When the (010) facet of lithium monophosphide in P2₁/c (4.9 Å thick layer) is calculated with HSEsol (remark: doubtful: it includes the strain energy of another functional's geometry), the surface energy per unit area is 0.7 J m⁻².
We ran MACE-MPA-0 (machine-learned potential) on the (112̄0) facet of ordered Cd₀.₇₅Zn₀.₂₅S₀.₂₅Te₀.₇₅ in R3m (4.4 Å thick layer) and found that its surface energy per unit area is 0.1 J m⁻².
We ran hybrid DFT (HSE06) on the (101) facet of palladium(II) selenide in P4₂/mmc (12.7 Å thick layer) (remark: doubtful: it includes the strain energy of another functional's geometry) and found that its surface energy per unit area is 0.6 J m⁻².
We ran r2SCAN+SOC on the (112̄0) facet of AgBaBi in P6̄m2 (12.2 Å thick layer) (remark: doubtful: it includes the strain energy of another functional's geometry) and found that its surface energy per unit area is 0.6 J m⁻².
We ran SevenNet-0 (machine-learned potential) on the (11-20) surface of RuB in P-6m2 (5.7 Å film) and found that its surface energy per unit area is 2.6 J m⁻².
When the (100) facet of As₃Ba₂Ta in Cmcm (12.8 Å thick layer) is calculated with HISS (remark: doubtful: it includes the strain energy of another functional's geometry), the surface energy per unit area is 0.6 J m⁻².
We ran rVV10 on the (112̄0) facet of Mg₂Pb₃S₃Se₂ in R3m (8.1 Å thick layer) (remark: doubtful: it includes the strain energy of another functional's geometry) and found that its surface energy per unit area is 0.5 J m⁻².
We ran DFT (r2SCAN) on the (100) facet of PtSSn in Pca2₁ (9.2 Å thick layer) and found that its surface energy per unit area is 1.1 J m⁻².
We ran DFT-LDA on the (101) facet of Ru₅YZr₄ in P4/mmm (9.6 Å thick layer) (remark: doubtful: it includes the strain energy of another functional's geometry) and found that its surface energy per unit area is 2.8 J m⁻².
We ran DFT-LDA on the (112̄0) facet of AsBaSb in P3m1 (7.2 Å thick layer) (remark: doubtful: it includes the strain energy of another functional's geometry) and found that its surface energy per unit area is 0.5 J m⁻².
When the (100) facet of HfMoZr in I4mm (5.0 Å thick layer) is calculated with DFT (PBEsol), the surface energy per unit area is 2.1 J m⁻².
When the (100) surface of CaZrV2O8 in I-4m2 (3.5 Å film) is calculated with SG4 (remark: doubtful: it includes the strain energy of another functional's geometry), the surface energy per unit area is 0.6 J m⁻².
When the (001) facet of AlPd₂ in Pnma (7.8 Å thick layer) is calculated with MEAM (force field), the surface energy per unit area is 1.6 J m⁻².
We ran MACE-MPA-0 (machine-learned potential) on the (100) surface of Cu2NiAsS4 in I-42m (13.0 Å film) and found that its surface energy per unit area is 0.4 J m⁻².
When the (100) surface of Sc5SnBi4 in I4/m (9.4 Å film) is calculated with r2SCAN+D3(BJ)+SOC (remark: doubtful: it includes the strain energy of another functional's geometry), the surface energy per unit area is 1.0 J m⁻².
We ran DFT (PBEsol) on the (110) facet of GeMoO₄ in I4₁md (6.8 Å thick layer) and found that its surface energy per unit area is 0.8 J m⁻².
We ran PET-OMat-S (machine-learned potential) on the (010) facet of Mo₂TaW in Immm (9.0 Å thick layer) and found that its surface energy per unit area is 2.9 J m⁻².
When the (111) facet of Ga₂NSc₆ in Fm3̄m (5.0 Å thick layer) is calculated with hybrid DFT (HSE06) (remark: doubtful: it includes the strain energy of another functional's geometry), the surface energy per unit area is 1.3 J m⁻².
When the (010) facet of CuLa₂Si₂ in C2/m (6.3 Å thick layer) is calculated with HISS (remark: doubtful: it includes the strain energy of another functional's geometry), the surface energy per unit area is 1.3 J m⁻².
When the (110) surface of Cu2HgSiS2Se2 in Fmm2 (8.3 Å film) is calculated with r2SCAN+SOC (remark: doubtful: it includes the strain energy of another functional's geometry), the surface energy per unit area is 0.6 J m⁻².
When the (100) surface of Ag2InGaTe4 in I-42m (6.3 Å film) is calculated with r2SCAN+D3(BJ)-ATM (remark: doubtful: it includes the strain energy of another functional's geometry), the surface energy per unit area is 0.5 J m⁻².
We ran DFT (r2SCAN) on the (112̄0) facet of Cu₂Ta in P6/mmm (10.5 Å thick layer) and found that its surface energy per unit area is 2.4 J m⁻².
We ran r2SCAN+SOC on the (110) surface of CuInSn2 in P4/mmm (11.3 Å film) and found that its surface energy per unit area is 0.3 J m⁻².
We ran hybrid DFT (HSE06) on the (100) facet of Ba₂Bi₂Cd in Cmc2₁ (10.0 Å thick layer) and found that its surface energy per unit area is 0.6 J m⁻².
When the (110) facet of CNNbTi in C2/m (7.8 Å thick layer) is calculated with MACE-MPA-0 (machine-learned potential), the surface energy per unit area is 2.2 J m⁻².
We ran BLYP on the (100) facet of AsOY in Imm2 (9.8 Å thick layer) (remark: doubtful: it includes the strain energy of another functional's geometry) and found that its surface energy per unit area is 0.7 J m⁻².
We ran rMS-RPBEl on the (101) facet of BaNiSi in P4/nmm (11.1 Å thick layer) (remark: doubtful: it includes the strain energy of another functional's geometry) and found that its surface energy per unit area is 0.6 J m⁻².
When the (110) surface of IrRh3 in Pmmm (8.8 Å film) is calculated with DFT (r2SCAN), the surface energy per unit area is 2.3 J m⁻².
We ran SevenNet-0 (machine-learned potential) on the (110) facet of Ga₈Sn in I4/mmm (12.3 Å thick layer) and found that its surface energy per unit area is 0.3 J m⁻².
When the (010) facet of iron monoaluminide in Imma (8.0 Å thick layer) is calculated with PET-OMat-S (machine-learned potential), the surface energy per unit area is 2.0 J m⁻².
When the (101) facet of B₂V₃ in P4/mbm (7.9 Å thick layer) is calculated with hybrid DFT (HSE06) (remark: doubtful: it includes the strain energy of another functional's geometry), the surface energy per unit area is 4.2 J m⁻².
When the (110) facet of F₄IrO₂Rb₂ in C2/m (5.2 Å thick layer) is calculated with DFT (PBEsol), the surface energy per unit area is 0.2 J m⁻².